Compound & Space group & Case & Theory & Remark & Result \\
\hline
a-InGaO (In:Ga = 3:1) & - & In atom (neighbours O at 2.08, 2.09, 2.11, 2.19 and 2.26 Å; nearest metal In at 3.16 Å; 2.41 Å from the defect) at interstitial H (charge +1; as a hydroxyl; nearest metals In at 2.4 Å, In at 2.4 Å, In at 2.8 Å, In at 2.9 Å and In at 2.9 Å) & r²SCAN & not checked against measurements; a learned potential made the glass; without the cell's charged background, about 0.2 eV higher per unit of positive charge; with the core hole its sign may differ & initial-state In 1s binding-energy shift (relative to its element's mean in the defect-free film) 0.28 eV; initial-state In 1s binding-energy shift (relative to the same atom without the defect) 0.34 eV \\
the reaction H2* → 2 H* on Si-terminated tetragonal WSi2(112) precovered with 12.1 O per nm² & - & 1.24 nm² cell & r²SCAN+rVV10//rev-vdW-DF2 & the same calculation in rev-vdW-DF2 missed its lab check on clean surfaces' barriers; the surface itself rearranges; the layer rearranges into a higher form than its reference, and a lower one may exist; the barrier may be too high, as the path starts above the reactants' lowest state; may include a further rebuilding of the surface; the products may have a lower form, or attract & reverse activation barrier from the separately adsorbed products 1.29 eV \\
H/Ru(0001) (1 ML, fcc hollow) & - & C atom (bonded to 2 H, C and Si) of intact adsorbed (3-aminopropyl)triethoxysilane, coverage 0.63 per nm² & r²SCAN ΔSCF on r²SCAN+rVV10 geometries & its lab check passed, but had no case like this; at best metastable, as a reacted form is lower; the hole is probably overscreened in this small cell & core-level C 1s binding energy (from the Fermi level, calibrated to one measured line) 284.55 eV \\
N_O + H near the interface of amorphous Al2O3 on amorphous In3GaZn2O8 & - & 2.4 Å into the amorphous In3GaZn2O8 from interface 1 & HISS & one site in one model; a metastable level in HSE06; includes a wider rearrangement of the stack; the same calculation in HSE06 missed its lab check & transition level above valence band of amorphous In3GaZn2O8 (+3/+2) 1.85 eV \\
solid Sn(S2CNEt2)4 & - & molecular crystal, space group C2/c, 2 formula units per primitive cell & r²SCAN+rVV10//rev-vdW-DF2 & the same calculation in rev-vdW-DF2 missed its lab check on differences between like compounds & static sublimation energy (no vibrations) 259.8 kJ/mol; sublimation enthalpy at 298 K 255.7 kJ/mol \\
(101) face of alpha-cristobalite (SiO2) bearing 4.9 silicon-bonded CH3 groups per square nanometer & - & surface C atom (bonded to 2 H and Si, and to C of the adsorbate; 0.5 Å below the adsorbate-free surface's top heavy atom) beside reacted CF2 (turned into CHF2 (with H from the slab, on C)), coverage 0.61 per nm² & PBEsol ΔSCF on r²SCAN+rVV10 geometries & its lab check passed, but had no case like this; other products may be lower & core-level C 1s binding energy (from the vacuum level of the adsorbate-free surface, calibrated to one measured line) 289.57 eV \\
adsorbed O3 on clean GaSb(110) & - & coverage 0.63 per nm², intact & r²SCAN+rVV10 & at best metastable, as a reacted form is lower in r2SCAN+rVV10; a bond of the surface opens & deformation energy of the surface 2.62 eV; deformation energy of the adsorbate 1.67 eV; interaction energy of the deformed adsorbate and surface -6.88 eV; nonlocal dispersion term of the adsorption energy -0.21 eV; zero-point energy change on adsorption 0.01 eV; highest harmonic wavenumber of the adsorbate 776 cm-1 \\
RuH(PF3)4/RuAl(110) with mixed Al/Ru termination & - & - & rev-vdW-DF2 & - & shortest bond from adsorbate Ru to surface Ru 2.79 Å; shortest bond from adsorbate Ru to surface Al 2.79 Å; shortest bond from adsorbate F to surface Ru 2.21 Å; shortest bond from adsorbate P to surface Ru 2.29 Å; shortest bond from adsorbate H to surface Ru 1.86 Å; shortest bond from adsorbate H to surface Al 1.94 Å \\
aqueous cleavage of the Si-H bond of Si-H at a corner of a ten-atom cage cut from silicon and capped with H, as on a (111) face (a cluster model of silicon) by NH2O⁻ & - & 3 further explicit waters, etchant at 1 mol/L, associative path & r²SCAN-D4/SMD//B3LYP-D4 & this method missed its lab check & Gibbs energy of the reactant complex relative to the separated reactants (25 °C) 23.0 kJ/mol; Gibbs energy of the first transition state relative to the separated reactants (Si-O forms, 25 °C) 33.9 kJ/mol; Gibbs energy of the first intermediate relative to the separated reactants (adduct, 25 °C) 8.0 kJ/mol; Gibbs energy of the second transition state relative to the separated reactants (Si-H breaks, 25 °C) 98.4 kJ/mol; Gibbs energy of the second intermediate relative to the separated reactants (with the bond broken and a new group on the center, 25 °C) 74.5 kJ/mol; Gibbs energy of the third transition state relative to the separated reactants (H transfer, 25 °C) 75.2 kJ/mol \\
adlayer of vtms on Al/Cu-terminated θ-CuAl2(101) & - & 1.88 nm² cell, vtms: vinyltrimethylsilane, SiC5H12 & r²SCAN+rVV10//rev-vdW-DF2 & not checked against measurements; the surface itself rearranges & mean adsorption energy per adsorbate (negative if bound) (3.2 per nm²) -0.80 eV \\
monoclinic zirconium oxide & - & Tc replacing Zr, net spin 0 μB at charge +3 and 1 μB at charge +2 & DD-r²SCAN + one-dimensional multiphonon theory with HSE06 coupling & the host also self-traps holes; other routes probably dominate; the repulsion is overstated; such values missed their lab check badly, and real capture can be far faster & direct multiphonon capture cross-section at 300 K (hole capture at charge +2) 1.4e-21 cm² \\
clean GaAs(110) surface & - & O atom (in H2O; bonded to 2 H, and to Ga of the surface; donating an H bond to O) of reacted H2O2 (split into H2O (on Ga) and O (on As and Ga)), coverage 0.74 per nm² & HSE06 ΔSCF on r²SCAN+rVV10 geometries & not checked against measurements; other products may be lower & core-level O 1s binding-energy shift (relative to O bonded to H and O in gaseous H2O2) -2.43 eV \\
interstitial H near the interface of SiO2 on Si0.75Ge0.25(001) strained to Si & - & 1.0 Å into the amorphous SiO2 from interface 2, bonded to 1 O at charge +1, bonded to 1 Si at charge -1 & r²SCAN & one site in one model; a metastable level in HSE06; its rebonding leaves an atom further out short of a bond; the same calculation in HSE06 missed its lab check & transition level above valence band of Si0.75Ge0.25 (+1/0) 0.29 eV; transition level above valence band of Si0.75Ge0.25 (0/-1) 0.48 eV \\
a-InZnO (In:Zn = 1:2) & - & O vacancy with one H 3.9 Å away (charge 0; as H on metal; the missing O was bonded to 1 In and 3 Zn; the metals nearest to the vacant site are In at 1.9 Å, Zn at 1.9 Å, In at 2.4 Å, In at 2.6 Å and Zn at 3.2 Å) & r²SCAN & not checked against measurements; a learned potential made the glass; it may ionize in a larger cell; this form is never the stable one in HSE06 & standard deviation of the whole ESR pattern from In, Ga and H hyperfine splittings 184.0 mT; standard deviation of the whole ESR pattern from In, Ga and H hyperfine splittings (without the nucleus that adds most) 7.5 mT; participation ratio of the spin (as a share of a cell of about 160 atoms) 0.076 \\
bare buckled-dimer Si(100), p(2×2) cell, following sulfur adsorption to 13.5 × 10¹⁴ cm⁻² & - & removal of one surface atom as SiS(g), 1.18 nm² cell & RPBE//r²SCAN+rVV10 & not checked against measurements; a rebuilt layer, which a real surface needn't reach; an upper bound & removal energy (at the easiest site found, with any ligands taken from the surface) 3.54 eV \\
monoclinic HfO2(001) on amorphous SiO2 & - & O atom (bonded to 2 Hf at 1.90 to 1.99 Å with an angle of 116°; 3.6 Å from the defect's centre; 0.2 Å into the monoclinic HfO2 from the interface) at Y on Hf's site (charge -1; 0.9 Å into the monoclinic HfO2 from the interface) in a stack & HSE06 ΔSCF & atoms' shifts narrowly missed their lab check; one small model of the interface & core-level O 1s binding-energy shift (relative to the mean line inside the monoclinic HfO2 without the defect) -1.30 eV \\
N2 adsorbed on Ir(211) precovered with 9.1 NH per nm² & - & 1.09 nm² cell & r²SCAN+rVV10//rev-vdW-DF2 & the same calculation in rev-vdW-DF2 missed its lab check on clean surfaces; the layer rearranges into a higher form than its reference, and a lower one may exist & adsorption energy (negative if bound) -0.43 eV; change in adsorption energy from the clean surface (positive if weaker) 0.70 eV \\
layered hexagonal AlN co-doped with 8.33 cat% Zn and 8.33 cat% Ti, held flat & - & clamped to the wurtzite phase's (0001) plane at -2% biaxial strain, one quasi-random Al40Zn4Ti4N48 cell & r²SCAN+rVV10 & - & volume per cation site 18.77 Å³; c/a ratio 1.491; mean in-plane stress (positive if tensile) -45.5 GPa \\
amorphous In-Ga-Zn oxide (In:Ga:Zn = 3:2:1) & - & O atom (bonded to 2 In and 1 Zn; 2.95 Å from the defect) at an O vacancy holding one H (charge -1; as H on metal; the missing O was bonded to 3 In; nearest metals In at 1.9 Å, In at 2.0 Å, In at 2.4 Å, In at 3.0 Å and Ga at 3.5 Å) & HSE06 on r²SCAN geometries & such values missed their lab check; a learned potential made the glass; metals trap two of the electrons, and in HSE06 such forms are almost never as stable as charge +1 & quadrupole coupling C_Q of ¹⁷O 4.63 MHz \\
molybdenum hemicarbide & Pbcn, #60 & Cr interstitial defect & optB86b-vdW on r²SCAN geometries & not checked against measurements & solution energy (against bulk Cr) 4.05 eV \\
OH-terminated α-Al2O3(0001) with a bridging-OH coverage of 15.3 per nm² & - & reaction Ru(chd)(CO)3 → Ru(chd)(CO)2* + CO (neutral ligand's displacement; chd = 1,3-cyclohexadiene), 1.37 nm² cell & HSE06-D3(BJ)//r²SCAN+rVV10 & not checked against measurements; a higher saddle may lie on the way; a lower path may exist; the path ends above the lowest product, and the step's own rise may be far lower; the saddle may be that of another motion & overall barrier (largest rise from any state to a later one, desorption included) 1.84 eV \\
monoclinic gallia & - & pair made of Al replacing Ga and Li replacing Ga, charge 0, spin 1, on the Ga site with 4 O at a mean 1.84 Å and the Ga site with 6 O at a mean 2.00 Å, about C1 symmetry, nucleus: Ga with 4 O at 1.81 to 1.89 Å, 1.89 Å from the atom with the most spin & DD-PBE0 on HSE06 geometries & - & quadrupole coupling eQVzz/h of ⁶⁹Ga -24.7 MHz; net spin on the atom (in its Voronoi cell) -0.006 electrons \\
bare Si0.5Ge0.5(100), with buckled dimers (p(2×2)) & - & one impact of a neutral 50 eV Ar atom, incident along the normal, aimed at a point 0.1 Å from the middle of the widest gap between the top atoms, on a line that passes 0.51 Å from Ge 2.9 Å below the top and 1.52 Å from Ge 4.3 Å below the top, slab at 0 K, depths below the host's highest atom, negative above it & r²SCAN molecular dynamics & one trajectory, not a mean & kinetic energy of the projectile (at 28.8 fs) 11.88 eV; kinetic energy of the projectile (at 53.6 fs) 10.30 eV; kinetic energy of the projectile (at 85.5 fs) 8.02 eV; kinetic energy of the projectile (at 115.4 fs) 9.25 eV; kinetic energy of the projectile (at 144.4 fs) 9.38 eV \\
cobalt metal & P63/mmc, #194 & in biaxial tension in (0001), equal strains in the plane, free along its normal & GGA-PBEsol & - & distance between the Co-Co neighbours that the load stretches most (at 10% biaxial strain) 2.703 Å; distance between the Co-Co neighbours that the load stretches most (at 12% biaxial strain) 2.752 Å; distance between the Co-Co neighbours that the load stretches most (at 14% biaxial strain) 2.801 Å; distance between the Co-Co neighbours that the load stretches most (at 16% biaxial strain) 2.850 Å \\
clean AlN(11-20) & - & reaction SiH2Cl2(g) → SiH2Cl* + Cl* (dissociative adsorption; SiH2Cl goes to the N atom and Cl to the Al atom) at two bonded surface atoms (bare Al and bare N), 1.07 nm² cell & r²SCAN+rVV10 & charges from the smooth valence density & total Bader charge of the atoms that came from the gas (with the products adsorbed) -0.15 e \\
reaction NiCp2(g) + CH3CH(CH3)OH(g) → Ni(s) + 2 CpH(g) + CH3C(CH3)O(g) & - & - & ωB97M-V with measured sublimation enthalpies & this method missed its lab check & reaction enthalpy at 298 K -0.17 eV \\
the reaction SiH3CH3* → SiH2CH3* + H* on Si-terminated Mo3Si(110) precovered with 8.9 Si per nm² & - & 1.35 nm² cell & RPBE//rev-vdW-DF2 & the barrier may be too low, as DFT didn't follow the whole path; it binds differently on the clean surface & energy of the transition state less that on the clean surface, both relative to the gas 1.26 eV \\
a-InGaO (In:Ga = 1:5) & - & O atom (bonded to 3 Ga; 3.26 Å from the defect) at an O vacancy (charge +2; the missing O was bonded to 3 Ga; nearest metals Ga at 1.8 Å, Ga at 2.3 Å, Ga at 2.4 Å, Ga at 2.5 Å and In at 3.5 Å) & LAK on r²SCAN geometries & such values missed their lab check; a learned potential made the glass & quadrupole coupling C_Q of ¹⁷O 4.64 MHz \\
MgZnO2 & Pmc21 & S on O's site, an ordered alloy, on the 2a site with 2 Mg + 2 Zn neighbours at a mean 1.98 Å, with the pure elements as reservoirs & r²SCAN with HSE06 band edges & not checked against measurements & formation energy with Fermi level in mid gap 2.71 eV; most stable charge with Fermi level in mid gap 0.00 e \\
a-GaZnO (Ga:Zn = 5:1) & - & O atom (neighbours Ga at 1.78 Å (which has 4 O), Ga at 1.87 Å (5 O), Ga at 2.09 Å (6 O)), defect-free, quenched sample 7, 1 eV broadening, energy scale calibrated to ZnO's measured peak & LAK with a full core hole on r²SCAN geometries & not checked against measurements; a learned potential made the glass & peak cross-section of the O K-edge absorption (1st of 2 peaks) 1.06 Mb; peak cross-section of the O K-edge absorption (2nd of 2 peaks) 0.79 Mb \\
InP (F-43m) at a substitutional Sc doping level of 6.1×10²⁰ cm⁻³ (In-site dopant fraction x = 3.12%) & - & periodic array of neutral dopants, at the undoped r2SCAN+rVV10 lattice, no spin-orbit coupling & r²SCAN & not checked against measurements & mean energy of the Sc d level in the conduction band (above the valence band edge) 2.19 eV; bottom of the Sc d level in the conduction band (above the valence band edge) 1.99 eV; top of the Sc d level in the conduction band (above the valence band edge) 2.52 eV; filling of the Sc d level in the conduction band 0.0 %; share on Sc of the Sc d level in the conduction band 49 % \\
transition state for the gas-phase ligand-exchange reaction AlH(CH3)2 + BBr3 → AlH(CH3)Br + BBr2CH3 & - & singlet path & ωB97X-D3(BJ) & - & B-C distance (forming bond) 2.52 Å; B-C Mayer bond order (forming bond) 0.22 \\